Computed values

crystal  symmetry  case  theory  remark  W-rich equilibrium activation enthalpy of diffusion via V_W, with its most stable site as the zero of energy [eV]  W-rich equilibrium activation enthalpy of diffusion via V_C, with its most stable site as the zero of energy [eV]  C-rich equilibrium activation enthalpy of diffusion via V_W, with its most stable site as the zero of energy [eV]  C-rich equilibrium activation enthalpy of diffusion via V_C, with its most stable site as the zero of energy [eV]
WC  P-6m2  dissolved Co, rich limits set by the pure elements or spontaneous vacancies, ignoring other compounds  r²SCAN  this method missed its lab check  9.56  7.32  9.10  8.70